## AlSn<sub>2</sub>Ge<sub>2</sub> (I-4)
r²SCAN+rVV10 results
transport spin polarization (negative if minority spins dominate): 0.00 %
rms group velocity of electrons at the Fermi energy: 6.11 10⁵ m/s
ħω_p (minimum over directions): 3.79 eV
resistivity–MFP product: 22.2 10⁻¹⁶ Ω m²
best-axis resistivity scaling figure of merit ρ<sub>0</sub> × λ: 19.9 10⁻¹⁶ Ω m²
resistivity–mean free path product along the least favorable axis: 23.5 10⁻¹⁶ Ω m²

## Ti<sub>3</sub>MnNi<sub>12</sub>H<sub>4</sub> (P4/mmm)
r2SCAN meta-GGA results
crystallographic density D<sub>x</sub>: 7.90 g/cm3
E<sub>hull</sub> (compound itself excluded from the hull): 54 meV/atom
cohesive energy: 4.39 eV/atom
density of states at the Fermi level: 0.30 per eV per atom

## YTiO<sub>3</sub> (Pca2<sub>1</sub>)
r²SCAN+U results
net spin moment: 0.00 μ_B/atom
measured: YTiO3 (phase not stated): saturation moment per atom 0.168 μB (4.2 K, b and c are easy axes, magnetization)

## Na<sub>3</sub>WSb<sub>3</sub>Te<sub>2</sub>O<sub>18</sub> (P3)
r²SCAN+rVV10 results
ΔE<sub>f</sub>: -1.66 eV/atom

## (111) Pb<sub>4</sub>Sn<sub>2</sub>Sb<sub>2</sub>O<sub>13</sub> surface (C222<sub>1</sub>)
r2SCAN meta-GGA results
remark: may be polar
surface energy: 1.09 J/m2

## (101) Gd<sub>2</sub>CoIrB<sub>4</sub> surface (P2<sub>1</sub>/m)
r²SCAN+rVV10 results
workfunction: 2.40 eV

## (151) CoNiPt surface (Cmcm)
r2SCAN meta-GGA results
workfunction: 4.91 eV

## YBiTe (I4/mmm)
r²SCAN+rVV10 results
bulk modulus B<sub>0</sub>: 63 GPa

## RbBiMo<sub>2</sub>O<sub>8</sub> (P-3m1)
an optimally tuned hybrid with spin-orbit coupling results
calculated E<sub>gap</sub>: 4.96 eV

## LiBeSc<sub>2</sub>Ti<sub>4</sub>N<sub>7</sub> (R3m)
r2SCAN meta-GGA results
rigidity modulus: 175 GPa
E: 426 GPa

## InSi<sub>2</sub>P (Pmn2<sub>1</sub>)
r²SCAN+rVV10 results
bulk modulus B<sub>0</sub>: 82 GPa

## MgBe<sub>3</sub>Se<sub>4</sub> (I-42m)
HSE06 hybrid DFT results
calculated E<sub>gap</sub>: 3.53 eV